Simulation summary

low-cristobalite SiO₂(101) carrying 4.9 non-geminal silanols per nm², with 2.5 HCl per nm² added, one impact of a neutral 50 eV Ar atom, incident along the normal, aimed at a point 0.1 Å from the highest Si atom, on a line that passes 1.16 Å from H 0.5 Å above the top and 0.81 Å from O 0.1 Å below the top, slab at 0 K, depths below the host's highest atom, negative above it by r²SCAN molecular dynamics (remark: one trajectory, not a mean) → kinetic energy of the target slab 0.8 fs into the simulation 0.00 eV, kinetic energy of the target slab 5 fs into the simulation 0.00 eV, kinetic energy of the target slab 9.2 fs into the simulation 0.00 eV, kinetic energy of the target slab 13.4 fs into the simulation 0.04 eV, kinetic energy of the target slab 17.6 fs into the simulation 1.29 eV, kinetic energy of the target slab 20.3 fs into the simulation 5.19 eV
Ta₄N₅ (I4/m), O interstitial, most stable site, O next to 3 Ta and 4 N by r2SCAN (remark: rough, from a coarse k-mesh) → defect relaxation volume 8.3 Å^3
otherwise H-passivated Si(001)-2×1 surface with non-rebonded SB steps, reaction SiCl3* + H* → SiCl2* + HCl(g) (elimination from an adsorbed fragment; the group's Cl leaves with the other site's H) at two neighbouring atoms of a step's edge (Si-SiCl3 and Si-H), 4.73 nm² cell by RPBE//r²SCAN+rVV10 (remark: not checked against measurements; a lower path may exist; the path's product lies well above the lowest) → reverse barrier height with respect to the products in their adsorbed state 0.53 eV
rhombohedral LaAlO3 (R-3c), Ca on La's site next to a vacancy of O, in its lowest form at each charge by HSE06 (remark: rough, as the host's stress is far from linear; not checked against measurements) → relaxation volume ΔV_rel of the +1 charge state, Fermi energy at the valence band edge -2.5 Å^3, relaxation volume ΔV_rel of the +1 charge state, Fermi energy at the conduction band edge -3.9 Å^3, gradient of formation energy against tensile biaxial strain, (001) plane, charge +1, p-type limit (E_F at VBM) 46 meV/%, dE_f/dε for uniaxial stress ∥ [100] (ε > 0 in tension, q = +1, E_F = E_VBM, min. over orientations) -14 meV/%, maximum strain derivative of the defect formation energy over orientations, uniaxial tension along [100], charge state +1, Fermi level at the VBM 22 meV/%
F-terminated m-ZrO₂(1̄11) (18.0 F nm⁻²), reaction Zr(dmae)* + F* + Hdmae(g) → Zr(dmae)2* + HF(g) (dmae = 2-dimethylaminoethoxide) at a top Zr atom (originally bonded to 6 F; already out on the surface, 6.4 Å from its lattice site), in a rebuilt form of the surface, 1.33 nm² cell by RPBE//r²SCAN+rVV10 (remark: not checked against measurements; includes a rearrangement of the surface; the surface has many rebuilt forms, and lower ones may exist; the surface is metastable, as it has a lower form) → energy of reaction for ligand uptake 0.83 eV
monoclinic HfO2 (P21/c), N on O's site next to N on O's site, on the O site with 3 Hf neighbours at a mean 2.08 Å and the O site with 3 Hf neighbours at a mean 2.08 Å, net spin 0 μB at charge 0 and 1 μB at charge -1, in a metastable form at charge -1 by DD-r²SCAN (remark: it has rearranged away from the named sites; one charge is never the lowest (negative U); such values missed their lab check) → vertical optical transition energy for electron ionization at q = -1 2.50 eV
polar orthorhombic (Pca21) Hf0.25Zr0.75O2 with Ba on 6.25% of the cation sites and compensating vacancies on 3.12% of the O sites, stress-free, one quasi-random Zr23Hf7Ba2O62 cell, lowest unconstrained path found for polarization reversal in 32 formula units by HSE06 on r²SCAN+rVV10 geometries → computed E_g (at the transition state) 5.36 eV
R3c-LiTaO₃, 180° wall on (101̄0), the X wall by r²SCAN+rVV10 (remark: not checked against measurements; the cell's two walls differ) → electric field that suppresses the barrier to collective motion of the entire domain wall at 0 K 2.9 MV/cm
gaseous IrH2, name: iridium dihydride by G0W0@ωB97X-D3(BJ)//ωB97X-D3(BJ) (remark: not checked against measurements) → binding energy of occupied level 1 counted down from the HOMO, degenerate levels counted once 8.6 eV, binding energy of occupied level 2 counted down from the HOMO, degenerate levels counted once 8.9 eV, binding energy of occupied level 3 counted down from the HOMO, degenerate levels counted once 9.2 eV, binding energy of occupied level 4 counted down from the HOMO, degenerate levels counted once 9.4 eV, binding energy of occupied level 5 counted down from the HOMO, degenerate levels counted once 12.4 eV, binding energy of occupied level 6 counted down from the HOMO, degenerate levels counted once 12.5 eV
bilayer of H-MoSeTe (Se-Mo-Te from the bottom) on H-MoSeTe (Te-Mo-Se from the bottom) in AbA BcB stacking, sites lettered from the bottom, anions in capitals by rev-vdW-DF2 (remark: not checked against measurements) → change in electrostatic potential from the bottom vacuum to the top vacuum -75.4 mV, interlayer shear mode frequency in the rigid-layer approximation 17.4 1/cm, layer-breathing phonon frequency with the layers treated as rigid 28.7 1/cm, energy difference between the two topmost valence bands at K 77 meV, average electrostatic potential at the top-layer atoms relative to the bottom-layer atoms -73.5 mV
h-BN-like AlN with 6.25% Hf and 2.08% compensating vacancies on the cation sublattice, constrained to be planar, clamped to the wurtzite phase's (0001) plane at +3% biaxial strain, one quasi-random Al44Hf3N48 cell by r²SCAN+rVV10 → effective coordination of Al atoms 4.1, mean bond length of aluminum atoms 1.897 Å, effective coordination of Hf atoms 4.7, mean bond length of hafnium atoms 2.043 Å, effective coordination of N atoms 4.0, mean bond length of nitrogen atoms 1.904 Å
wet-etch step in which HF₂⁻, with NH₄⁺ present, breaks the Si-Si bond of Si(OH)F-Si on an edge of a ten-atom silicon cluster terminated by H (cluster model of the (100) Si face), in aqueous solution, 3 further explicit waters, etchant at 1 mol/L, its parts already together, associative path by ωB97M-V/C-PCM//B3LYP-D4 (remark: this method missed its lab check; the change with temperature is unreliable) → log₁₀(k_TST/s⁻¹) per bond (80 °C, [preassociated etchant] = 1 M) 4.4
rutile GeO2 (P42/mnm), Al on Ge's site next to Ga on Ge's site, charge -1, spin 1/2, about Cs symmetry, nucleus: Ge with 6 O at 1.86 to 1.93 Å, 3.32 Å from the atom with the most spin by r²SCAN on HSE06 geometries (remark: the isotropic part lacks core polarization) → isotropic ⁷³Ge hyperfine constant 2.16 MHz, ⁷³Ge axial hyperfine parameter b (defined by A∥ = a + 2b) -0.04 MHz
zinc-blende GaP (F4̄3m), Mn interstitial by r²SCAN with HSE06 band edges (remark: a lower state may be missing; such peaks were too low in GaN) → emission peak energy for radiative electron capture in charge state +2 1.03 eV
O dangling bond (backed by one Al) near the interface of amorphous Al₂O₃ on monolayer WSe₂, 1.1 Å into the amorphous Al2O3 from interface 2, total charge 0, reaction: O-H → bare O + H on a nearby anion by RPBE (remark: one path at one site in one model; not checked against measurements) → energy of the initial state relative to the neutral passivated site alone 0.24 eV, energy of the transition state relative to the neutral passivated site alone 1.05 eV, energy of the final state relative to the neutral passivated site alone 0.94 eV
freestanding (001)-oriented Hf₀.₅Zr₀.₅O₂ thin film 6 cation layers thick, cut from the ferroelectric orthorhombic Pca2_1 phase, polar axis c, Hf and Zr in alternate planes, 1×2 cell, with 2 × (OH⁻ added on the positive face and H⁺ added on the negative face), doped with 1 Ta for Hf and 1 N for O per 53 Å² cell, dopants in the outermost cation layer at the polarization's negative face by r²SCAN+rVV10 (remark: this method missed its lab check) → segregation energy relative to the film centre, negative if favourable -1.116 eV per Ta